Simulation summary

When H interstitial near the amorphous Y2O3/amorphous SiO2 interface (5.6 Å into the amorphous Y2O3 from interface 2, bonded to 1 O + 1 Y at charge +1, bonded to 4 Y at charge -2, Fermi level at the VBM of amorphous Y2O3, against H2 molecules) is calculated with HISS (remark: one site in one model; the H stays a proton, with its electrons on the stack's own atoms; not checked against measurements), the defect formation energy E_f for q = 0 is 1.11 eV.

We ran r2SCAN+rVV10 on a C atom (in C8H26HfN4; bonded to 3 H and N; one of 8 alike) of reacted Hf(NMe2)4 (turned into C8H26HfN4 (with H2 from the slab, on O)) on hydroxylated β-Ga2O3(010), with 5.8 terminal OH and 5.8 bridging OH per nm² (coverage 0.73 per nm²) (remark: other products may be lower) and found that its shortest C–H bond is 1.09 Å, its max. C-H bond distance is 1.10 Å, its C–N bond length is 1.45 Å and its perpendicular height above the outermost heavy atom of the adsorbate-free substrate is 2.6 Å.

When vacancy-compensated antipolar Pbca-ZrO2 (12.5 cation% Y, 6.25 cation% Ge, 3.12% of O sites vacant) (stress-free, one quasi-random Zr26Y4Ge2O62 cell) is calculated with r2SCAN (remark: not checked against measurements; the polar phase is strongly distorted), the energy relative to the polar orthorhombic Pca2_1 phase is 5.4 meV per formula unit.

We ran HSE06 on r2SCAN geometries on an O atom (bonded to 1 Ga and 2 Zn; 2.87 Å from the defect) at an O vacancy holding one H (charge +1; as H on metal; the missing O was bonded to 1 In, 1 Ga and 1 Zn; nearest metals Zn at 2.0 Å, Ga at 2.0 Å, In at 2.9 Å, Ga at 3.1 Å and Ga at 3.2 Å) in amorphous phase of In-Ga-Zn-O with 1:2:1 cation stoichiometry (remark: such values missed their lab check; a learned potential made the glass) and found that its ¹⁷O quadrupole coupling constant (C_Q) is 5.57 MHz.

We ran HSE06 on an Ir substitutional on Hf in monoclinic hafnium dioxide (P21/c) (charge 0, spin 1/2, about C1 symmetry, nucleus: Hf with 7 O at 2.05 to 2.29 Å, 3.35 Å from the atom with the most spin) and found that its site spin magnetisation (Voronoi-cell integration) is 0.001 electrons.

We ran r2SCAN+rVV10 on the band of the Si-O stretch of OH bonded to La and Si (one mode per cell) at the reacting site after the step La-O-H* + Hf(NMe2)4 → La-O-Hf(NMe2)3* + HNMe2 (earlier: LaCp3 binds at O-H and loses Cp as CpH, then H2O replaces the grafted group's Cp with OH, releasing CpH (twice)) on hydroxylated α-cristobalite SiO2(101) (single silanols, 4.9 OH/nm²) (1.6 nm² cell) (remark: other bonds also changed, which the equation doesn't show; the product may have lower forms) and found that its mean bond distance of the stretching bonds is 1.654 Å and its axial component of the bond's Cartesian interatomic force constant is 22.4 eV/Å².

We ran PBEsol ΔSCF on r2SCAN+rVV10 geometries on a Zn atom (bonded to 2 C, and to O and 2 Zn of the surface) of intact adsorbed ZnEt2 on ZnO(0001) (wurtzite, hydroxylated, 5.6 bridging OH/nm²) (coverage 0.92 per nm²) (remark: its lab check passed, but had no case like this; the slab has an unscreened polarization field; the slab's own field lowers the top's lines by roughly 0.2 eV against the substrate's; its calibration, in a metal, may not carry over; at best metastable, as a reacted form is lower; a bond of the surface opens) and found that its binding energy Eb of the zinc 2p3/2 level with respect to the vacuum level of the surface without adsorbates (calibrated to one measured line) is 1025.10 eV.

When the reaction SiH4(g) → SiH3* + H* (dissociative adsorption) at two atoms of one trimer (bare As and bare As) on bare InAs(111)B surface in its (2×2) phase (1.92 nm² cell) is calculated with r2SCAN+rVV10 (remark: this method missed its lab check on barriers), the activation barrier from the adsorbed state is 1.92 eV, the TS energy vs. separated reactants is 1.64 eV and the overall reaction barrier, maximum energy rise from any state to a subsequent state is 1.92 eV.

We ran PBE0-D3(BJ)/SMD//B3LYP-D4 with no outer waters and a literature proton hydration energy on the aqueous equilibrium [Ba(OH)(H2O)7]⁺ ⇌ [Ba(OH)2(H2O)6] + H⁺ (remark: the same calculation in ωB97M-V/SMD missed its lab check; the method's mean absolute error on like measurements is 4.1 log units) and found that its acidity constant pK_a at 25 °C is 17.0.

When an O atom (neighbours Ga at 1.83 Å (which has 4 O), Ga at 1.85 Å (4 O), Zn at 2.04 Å (4 O)) in amorphous GaZnO_x (Ga/Zn = 5/1) (defect-free, quenched sample 2, 1 eV broadening, energy scale calibrated to ZnO's measured peak) is calculated with r2SCAN with a full core hole (remark: not checked against measurements; a learned potential made the glass), the O K-edge σ_abs at peak 1 of 2 is 1.12 Mb and the absolute height of the 2nd of 2 peaks in the oxygen K-edge absorption spectrum is 0.49 Mb.

When an O atom (bonded to C, and to 2 Co of the surface) of intact adsorbed tricarbonyl(1,3-cyclohexadiene)ruthenium on bare Co(0001) slab (coverage 1.19 per nm²) is calculated with r2SCAN ΔSCF on r2SCAN+rVV10 geometries (remark: not checked against measurements), the core-level O 1s binding-energy shift (relative to O bonded to C in gaseous Ru(chd)(CO)3, after adding the adsorbate-free surface's work function) is -2.66 eV, the initial-state part of the O 1s shift (relative to O bonded to C in gaseous Ru(chd)(CO)3, after adding the adsorbate-free surface's work function) is 0.38 eV and the final-state (screening) part of the O 1s shift (relative to O bonded to C in gaseous Ru(chd)(CO)3, after adding the adsorbate-free surface's work function) is -3.04 eV.

We ran PBEsol ΔSCF on r2SCAN+rVV10 geometries on a Cl atom (in Cl4W; bonded to W; one of 2 alike) of the adsorbed product of the step WCl5 → WCl4* + Cl* on bare Al(111) (coverage 0.91 per nm²) (remark: not checked against measurements; the product may have lower forms) and found that its ΔBE(Cl 2p3/2) vs. Cl bonded to H in HCl(g) (adsorbate-free surface work function Φ added) is -4.99 eV.

When atomic H adsorbed on Al-terminated RuAl(100) precovered with 14.9 Al per nm² (1.07 nm² cell) is calculated with rev-vdW-DF2 (remark: the layer is metastable), the d_min(H–Al), adsorbate H to surface Al is 1.59 Å.

When a Tc substitutional on Ti in rutile (titanium(IV) oxide) (charge -1, spin 1, about D2h symmetry) is calculated with HSE06, the total spin-up minus spin-down population of the O atoms is 0.31 electrons, the total spin-up minus spin-down population of the Tc atoms is 1.68 electrons and the total spin-up minus spin-down population of the Ti atoms is 0.01 electrons.

When an O atom (bonded to 2 In, 1 Ga and 1 Zn at 1.85 to 2.24 Å) in amorphous phase of In-Ga-Zn-O with 2:3:1 cation stoichiometry (defect-free, quenched sample 3) is calculated with r2SCAN with semicore states (remark: such values missed their lab check; a learned potential made the glass), the ¹⁷O quadrupole coupling constant (C_Q) is -2.66 MHz.

We ran r2SCAN+rVV10//rev-vdW-DF2 on the conversion of Ru(acac)2(CO)2* to co-adsorbed Ru(acac)(CO)2* and acac* on Ru(0001) covered beforehand with 12.6 Si per nm² (1.59 nm² cell, acac: acetylacetonate) (remark: the same calculation in rev-vdW-DF2 missed its lab check on clean surfaces' barriers; the surface itself rearranges; an adsorbed state may be short-lived; the layer has a lower arrangement that the search missed; the search may have missed a lower arrangement of the layer; the path may rise further; only an estimate, as no saddle converged) and found that its activation barrier relative to the adsorbed reactant is 0.83 eV.

We ran PBEsol on HSE06 geometries on a F interstitial defect neighboring a Ti substitutional on Si in 4H-carborundum (4H polytype, charge 0, spin 1/2, on the quasi-cubic site of Si, about Cs symmetry, nucleus: Si with 4 C at 1.81 to 1.96 Å and 1 Ti at 2.58 Å, 2.58 Å from the atom with the most spin) (remark: this charge is never the stable one) and found that its site spin magnetisation (Voronoi-cell integration) is 0.048 electrons.

When thermal ALD of NiSi on Ni/Si-terminated NiSi(111) from Ni(dmap)2, then SiH2I2 (doses: 10 Pa for 2 s then 100 Pa for 10 s, with 5 s purges, dmap: 1-dimethylamino-2-propoxide) is calculated with a mean-field microkinetic model on RPBE//rev-vdW-DF2 (worse than guessing on published processes) (remark: this model missed its lab check; the precursor already loosens a ligand as it lands; the model has no sink for the precursor's carbon, so any that stays limits growth; some by-products' volatility is assumed; saturation is unsure, as dense layers rebuild the surface; no growth of NiSi, with solid SiO2 favoured; that may be false, as this functional puts deposition too far uphill), the net Ni GPC at 400 °C is 0.029 atoms/nm² and the net Si GPC at 400 °C is 0.044 atoms/nm².

When the reaction AlH(Cp)* → AlH* + (Cp)* on Al/Ir-terminated IrAl(110) is calculated with harmonic transition-state theory on r2SCAN+rVV10//rev-vdW-DF2 (remark: the same calculation in rev-vdW-DF2 missed its lab check on barriers; an adsorbate's ring lies on the surface, and has nearly left its metal; only an estimate, as no saddle converged), the log10(kf/s⁻¹) at 200 °C is 4.3, the log10(kf/s⁻¹) at 300 °C is 5.9 and the log10(kf/s⁻¹) at 400 °C is 7.1.

We ran HSE06 on r2SCAN geometries on an In atom (bonded to 6 O; 3.61 Å from the defect) at an O vacancy holding two H (charge +2; as one H on metal and a hydroxyl; the missing O was bonded to 2 In and 1 Zn; nearest metals Zn at 1.9 Å, In at 2.3 Å, In at 2.5 Å, Zn at 2.7 Å and In at 3.4 Å) in amorphous InZnO_x (In/Zn = 5/1) (remark: such values missed their lab check, which had only other elements; a learned potential made the glass) and found that its ¹¹⁵In quadrupolar coupling constant C_Q is -200 MHz.

We ran HSE06 ΔSCF on r2SCAN+rVV10 geometries on an O atom (in C2H5O; bonded to C, and to 2 In of the surface) of the adsorbed product of the step OH* + EtOH → OEt* + H2O on hydroxylated (111) surface of bixbyite-type In2O3 with a bridging OH coverage of 3.4 nm⁻² (coverage 0.56 per nm²) (remark: not checked against measurements; the product may have lower forms) and found that its ΔBE of O 1s vs. O bonded to H and C in gas-phase C2H5OH is -3.82 eV.

We ran r2SCAN on cobalt occupying aluminum sites at a Σ7 (321)/[-111] symmetrical tilt boundary in NiAl with the CsCl structure (3.26 solute atoms per nm²) and found that its nearest-neighbour Co–Ni spacing (minimum) is 2.40 Å, its nearest-neighbour Co–Al spacing (minimum) is 2.50 Å, its QTAIM (Bader) atomic charge of the Co solute is -0.07 e, its grain boundary expansion relative to the clean boundary, measured along the boundary normal is -0.06 Å and its μ(Co solute) is 1.90 μ_B.

We ran DD-RSH-CAM on Mn on Hf's site in HfZrO4 (P21) (an ordered alloy) (remark: less sure for a partly filled d or f shell; a charge may not be stable; this method missed its lab check) and found that its E(+1/0) - E_VBM is 1.76 eV, its E_CBM - E(+1/0) is 4.96 eV, its E(0/-1) - E_VBM is 1.77 eV and its E_CBM - E(0/-1) is 4.95 eV.

When the homogeneous gas reaction in which HfI4 and GeH4 swap ligands to yield HfHI3 and GeH3I is calculated with ωB97M-V//ωB97X-D3(BJ) (remark: not checked against measurements), the ΔrH(298 K) is 108.9 kJ mol⁻¹, the Gibbs free energy change for the reaction at 100 °C and 1 bar is 94.1 kJ mol⁻¹, the Gibbs free energy change for the reaction at 200 °C and 1 bar is 89.2 kJ mol⁻¹, the Gibbs free energy change for the reaction at 300 °C and 1 bar is 84.2 kJ mol⁻¹ and the Gibbs free energy change for the reaction at 400 °C and 1 bar is 79.0 kJ mol⁻¹.

We ran DD-PBE0 on HSE06 geometries on a Cr substitutional on La in A-lanthanum(III) oxide (charge +1, spin 1, about C3v symmetry, nucleus: La with 7 O at 2.36 to 2.67 Å, 3.98 Å from the atom with the most spin, mean of 6 alike) (remark: hardly checked against measurements for such a metal; the isotropic part lacks core polarization) and found that its A_iso(¹³⁹La) is -0.87 MHz and its b(¹³⁹La) (A∥ = a_iso + 2b) is -0.33 MHz.

When a Si substitutional on Al neighboring an O substitutional on N in aluminium nitride (charge 0, Cs symmetry, atom: the defect's Si, with 3 N as neighbours) is calculated with r2SCAN, the on-site force constant along the stiffest axis (all other atoms fixed) is 21.2 eV/Å², the self-force constant along the middle principal axis with the rest of the lattice frozen is 18.4 eV/Å² and the smallest eigenvalue of the on-site force-constant matrix with all other atoms held fixed is 14.5 eV/Å².

When SiH2Cl adsorbed on Ni-terminated δ-Ni2Si(100) (axes b < a < c) precovered with 2.9 PF3 per nm² (1.05 nm² cell) is calculated with optB88-vdW//rev-vdW-DF2 (remark: the same calculation in rev-vdW-DF2 missed its lab check on clean surfaces; the layer rearranges into a higher form than its reference, and a lower one may exist), the E_form (ref. SiH4(g), HCl(g), H2(g)) is -2.32 eV and the adsorption energy relative to that on the clean surface (positive = destabilized) is 0.19 eV.

We ran RPBE//rev-vdW-DF2 on the bond scission of adsorbed CH3CHCHC that gives CH2CHCHC* and H* on iridium (100) (remark: not checked against measurements) and found that its energy of reaction with all species adsorbed separately is -0.03 eV.

When an O atom (bonded to 3 Ga; 2.60 Å from the defect) at an O vacancy (charge 0; the missing O was bonded to 1 Ga and 2 Zn; nearest metals Ga at 1.5 Å, Zn at 1.5 Å, Zn at 2.1 Å, Ga at 3.2 Å and Zn at 3.4 Å) in amorphous Ga-Zn oxide (Ga:Zn = 1:2) is calculated with r2SCAN (remark: not checked against measurements; a learned potential made the glass; with the core hole its sign may differ), the initial-state oxygen 1s core-electron binding energy minus its mean value in the film without defects is 0.67 eV and the O 1s binding energy shift in the initial-state approximation, relative to the same atom without the defect is 0.00 eV.

We ran r2SCAN+rVV10 on r2SCAN geometries on the recoil ejection of Br from the surface of initially bare Ge(100), with buckled dimers (p(2×2)), then modified (added HBr: 0.8 per nm²) (kick along the outward normal to the Br atom, which has 1 Br-Ge bond to the surface and is outermost, 1.28 nm² cell at 0 K) (remark: the same calculation in r2SCAN missed its lab check on differences between elements' cohesive energies) and found that its ΔE for removal of neutral Br to infinity (all atoms frozen) is 3.42 eV.

When NbOI2-structured monolayer TiOCl2 (relaxed from a polar start) is calculated with PBEsol with spin-orbit coupling (remark: not checked against measurements), the theoretical energy band gap is 1.98 eV.

When an extra Au atom in amorphous W36Si14N50 (relaxed from the largest voids, mean over sites) is calculated with r2SCAN (remark: a learned potential made the glass), the Bader effective charge of Au at its stable site, positive for electron loss is -0.21 e, the Bader atomic volume of Au in the relaxed resting position is 22.8 Å³, the local magnetic moment of Au in the relaxed position is 0 μ_B and the separation of the gold atom from its closest neighbor in the relaxed state is 2.26 Å.